DFT results

scandium monogermanide (010) [Cmcm]/ScPtSb(110) [F-43m], lattice match 2 by r2SCAN+rVV10 => minimum interfacial distance 2.74 Å, interface dipole barrier -1.35 eV
Ni3Sn4(001) [C2/m]/lead titanate (100) [Pm-3m] by r2SCAN+rVV10 => minimum interfacial distance 1.96 Å, interface dipole barrier 0.496 eV
ZrIr3(100) [Pm-3m]/yttrium nitride (100) [Fm-3m] by r2SCAN+rVV10 => minimum interfacial distance 2.27 Å, interface dipole barrier 1.95 eV
zirconium dihydride (101) [I4/mmm]/indium arsenide (110) [F-43m], lattice match 2 by r2SCAN+rVV10 => minimum interfacial distance 2.57 Å, interface dipole barrier -0.430 eV
yttrium monosilicide (010) [Cmcm]/SrCaGe(100) [Pnma] by r2SCAN+rVV10 => minimum interfacial distance 2.98 Å, interface dipole barrier 0.735 eV
Fm-3m Pt(100) on P4/nmm PrOBr(001), fit 2 by r2SCAN+rVV10 => minimum interfacial distance 2.56 Å, interface dipole barrier 1.17 eV
NdPt2(110) [Fd-3m]/ceria(110) [Fm-3m] by r2SCAN+rVV10 => minimum interfacial distance 2.23 Å, interface dipole barrier -0.316 eV
manganese aluminum (201) [P4/mmm]/lithium nitride (10-10) [P6/mmm] by r2SCAN+rVV10 => minimum interfacial distance 1.91 Å, interface dipole barrier 2.65 eV